{"compound": "cobalt (Co)", "space_group": "#194", "system": "brittle cleavage along a (0001) sheet of Hf solutes occupying Co lattice sites, Hf areal density 4.78 nm⁻², i.e. 1 per 4 in-plane primitive cells, uncharged cell, interlayer spacing 1.98 Å at the cut", "method": "RPBE on rescaled PBEsol geometries", "remark": "the same calculation in PBEsol missed its lab check", "relaxed ΔW_sep per Hf atom (bulk-to-surface E_seg, negative if embrittling) [eV]": -0.66, "relative change in relaxed work of separation with respect to the pure crystal [%]": -12.6}